With optB86b-vdW, we obtain for CuI (Cmcm) a formation energy of -0.1 eV per atom. In experiments on CuI (marshite, F-43m), the formation enthalpy is -67.8 kJ/mol (298 K).
Calculations on Al₄Mo₅ReN₁₂ (P6̄2m) with r2SCAN yield a density of 7.36 g/cm³, a cohesive energy of 5.77 eV/atom and a states at Fermi level of 0.103 per eV per atom.
Calculations on Gd2Si2O7 (C2/m) with r2SCAN yield a density of 5.41 g/cm³, an energy above competing phases of 9 meV/atom and a cohesive energy of 6.82 eV/atom. In the lab, Gd2Si2O7 (orthorhombic, type E, Pna21) shows a density of 5.47 g/cm³.
Calculations on ordered In₀.₅GaAl₀.₅O₃ (P2₁/m) with r2SCAN yield a formation energy of -2.3 eV per atom.
With r2SCAN, we obtain for ordered In₀.₅Ga₀.₅AlO₃ (C2/c) a depth of the self-trapped hole's level of 2.23 eV, a hole self-trapping energy of 0.97 eV and a depth of the level of a hole self-trapped on O of 2.23 eV.
With r2SCAN+D4, we obtain for Ta₃₇Se₃₀ (Pm) (remark: the magnetic order is undecided) a largest atomic moment of 0.34 μB, a magnetisation of 0.01 T, a size of the spin polarisation at Fermi level of 3 % and a lead of parallel spins over the best other order of -3 meV per magnetic atom.
With r2SCAN+rVV10, we obtain for CaYGaGeO₆(111) (P2₁) a surface energy of 1.7 J/m².
With r2SCAN+U, we obtain for pyrochlore Er₂Ti₂O₇ (remark: 4f moments left out) a magnetic moment of 0.0 μB per atom.
Calculations on the (0001) surface of NaAlSi (P63/mmc) with r2SCAN yield an ionization energy of 2.5 eV.
With a learned potential, on a structure that the potential relaxed and DFT didn't, we obtain for Ti₃Nb₂PtB₈ (Pmmm) a volume by a learned potential, on a structure that it relaxed and DFT didn't of 9.76 Å³ per atom, a formation energy by a learned potential, on a structure that it relaxed and DFT didn't of -0.907 eV per atom and an energy above rivals by a learned potential, on a structure that it relaxed and DFT didn't of 57 meV per atom.
Calculations on SnTe₅(010) (P2/m) with r2SCAN+rVV10 yield a surface energy of 0.4 J/m².
With r2SCAN, we obtain for Mo₂GeC (P6₃/mmc) a bulk modulus of 227 GPa.
With r2SCAN, we obtain for RhPt₅(101̄2) (P3̄m1) (remark: perhaps lowered by a distortion) a surface energy of 1.9 J/m².
Calculations on TlHfO(AsO₄) (P2₁/c) with r2SCAN yield a volume of 16 Å³ per atom.
With r2SCAN+rVV10, we obtain for Ca4CdO5 (R-3m) a density of 4.35 g/cm³, an energy above competing phases of 4 meV/atom and a cohesive energy of 5.34 eV/atom.
Calculations on Ir₃O₇ (P4₂/mnm) with r2SCAN yield a magnetic moment of 0.0 μB per atom.